Simulation summary

GeSi7 (Cmm2), (010) surface, 14.2 Å film, hydrogen-capped / LDA / ionization potential 4.58 eV
SnZnSSe (R3m), sheet, 3 layers / LDA (remark: doubtful) / ionization potential 5.00 eV
diamond (carbon), (111) slab, d_slab = 4.1 Å, hydrogen termination / r2SCAN+rVV10 / ionization potential 4.17 eV
GaInSb2 (P3m1), (11-20) slab, film 8.9 angstroms in thickness / r2SCAN+rVV10 / ionization potential 4.97 eV
hexagonal cadmium sulfide, (10-10) slab, film 14.3 angstroms in thickness / PBEsol / ionization potential 5.94 eV [experiment: CdS (P63mc): ionisation energy = 7.21 eV]
karrooite (MgTi2O5) (Cmcm), (001) surface, 15.0 Å film / LDA+U / ionization potential 6.20 eV
Ga3AlAs4 (Cm), (010) surface, 9.9 Å film / LDA / ionization potential 5.40 eV
CdHgSeTe (R3m), (11-20) surface, 6.7 Å film / PBEsol / ionization potential 5.22 eV
ZnS, (110) film, about 10 Å thick, with Se for the outermost S / PBE / ionization potential 5.67 eV
AlAsInP (R3m), (11-20) slab, film 6.1 angstroms in thickness / LDA / ionization potential 5.52 eV
Sb2Se2Te (R-3m), sheet, 3 layers / r2SCAN+rVV10 / ionization potential 5.11 eV
BiSbSeTe2 (C2/m), sheet, 1L nanosheet / PBE0@PBE / ionization potential 5.64 eV
O4Pb3Sn (I4mm), sheet, 1L nanosheet / rev-vdW-DF2 (remark: doubtful) / ionization potential 4.46 eV
zinc blende aluminum nitride, (110) slab, film 4.6 angstroms in thickness / PBE+D3 / ionization potential 5.23 eV [experiment: AlN (P63mc): ionisation energy = 9.5 eV (air-exposed epitaxial film, unchanged after sputter and anneal, synchrotron ARUPS)]
zircon-type yttrium orthovanadate, (110) slab, film 10.1 angstroms in thickness / RPBE / ionization potential 7.41 eV
Ge2O6Ti (C2), (001) slab, film 17.3 angstroms in thickness / PBEsol / ionization potential 8.22 eV